DFT (LDA) run on ilmenite-type LaAlO3, stress-free (remark: not checked against measurements; the ilmenite-type cell is probably only metastable; the ilmenite-type cell's phonons weren't tested) finished: E − E_perovskite = 1586.6 meV per formula unit
r2SCAN+rVV10 run on CdSnO₃ (defect pyrochlore), fully optimized at 0 GPa (remark: not checked against measurements; the defect-pyrochlore cell's phonons weren't tested) finished: E − E_perovskite = 1242.5 meV per formula unit
HSE06 on r2SCAN+rVV10 geometries run on NdAlO₃ with the ilmenite structure, fully optimized at 0 GPa (remark: not checked against measurements; the ilmenite-type cell's phonons weren't tested) finished: E − E_perovskite = 1281.2 meV per formula unit
r2SCAN+rVV10 run on 4H hexagonal BaSnO3, stress-free (remark: not checked against measurements; the 4H hexagonal cell's phonons weren't tested) finished: E − E_perovskite = 426.3 meV per formula unit
DFT-PBEsol run on hexagonal CaHfO₃ with 4H stacking, fully optimized at 0 GPa (remark: not checked against measurements; the 4H hexagonal cell's phonons weren't tested) finished: E − E_perovskite = 528.0 meV per formula unit
HSE06 on r2SCAN+rVV10 geometries run on hexagonal NaNbO₃ with 4H stacking, fully optimized at 0 GPa (remark: not checked against measurements; functionals give different forms of the 4H hexagonal cell; the 4H hexagonal cell's phonons weren't tested) finished: E − E_perovskite = 467.0 meV per formula unit
HSE06 on r2SCAN+rVV10 geometries run on BaCeO₃ with the ilmenite structure, fully optimized at 0 GPa (remark: not checked against measurements; the ilmenite-type cell's phonons weren't tested) finished: E − E_perovskite = 257.1 meV per formula unit
DFT (LDA) run on RbTaO₃ (defect pyrochlore), fully optimized at 0 GPa (remark: not checked against measurements; the defect-pyrochlore cell's phonons weren't tested) finished: E − E_perovskite = 77.0 meV per formula unit
r2SCAN+rVV10 run on hexagonal CdHfO₃ with 4H stacking, fully optimized at 0 GPa (remark: not checked against measurements; the 4H hexagonal cell's phonons weren't tested) finished: E − E_perovskite = 427.3 meV per formula unit
r2SCAN+rVV10 run on LaErO₃ with the ilmenite structure, fully optimized at 0 GPa (remark: not checked against measurements; the ilmenite-type cell's phonons weren't tested) finished: E − E_perovskite = 333.9 meV per formula unit
DFT-PBEsol run on PrScO₃ with the ilmenite structure, fully optimized at 0 GPa (remark: not checked against measurements; the ilmenite-type cell's phonons weren't tested) finished: E − E_perovskite = 636.0 meV per formula unit